Calculated properties

[r²SCAN] AlFeMnRh in No. 115: saturation magnetic polarisation J_s = 0.46 T, spin polarization at the Fermi level = -60 %
[r²SCAN] ScAu6Zn6 in Immm: volume = 16 Å³ per atom